Simulation summary

1. Fe₆CoAl in P4/mmm, no. 123: DFT (r2SCAN) formation energy per atom -0.1 eV atom⁻¹
2. Sr₂Te(10-17) surface in R-3m, no. 166: r2SCAN+rVV10 surface formation energy 0.5 J m⁻²